Simulation summary

amorphous Si₃N₄ with surface densities of 4.3 NH₂ and 4.3 NH per nm², (cyclopentadienyl)tris(dimethylamido)hafnium adsorbed on a full inhibitor layer of hexafluoroacetylacetone (enol) (bound by Hhfac + NH2* → C5HO2F6* + NH3; 1.7 per nm²), A = 1.16 nm² per cell by r2SCAN+rVV10 (remark: one patch of a glass that a learned potential made; the slab has a lower form) -> shortest distance from the molecule's H to an inhibitor's F 2.44 Å, height of the precursor's Hf above the undisturbed layer's top heavy atom 1.9 Å, net Bader charge of the adsorbed molecule 0.06 e
bare Ru(0001), (cyclopentadienyl)tris(dimethylamido)hafnium adsorbed on a full inhibitor layer of hexafluoroacetylacetone (enol) (bound by Hhfac → C5HO2F6* + ½ H2; 2.5 per nm²), 1.57 nm² cell by r2SCAN+rVV10 -> shortest distance from the molecule's H to an inhibitor's F 2.37 Å, height of the precursor's Hf above the undisturbed layer's top heavy atom 2.0 Å, net Bader charge of the adsorbed molecule 0.33 e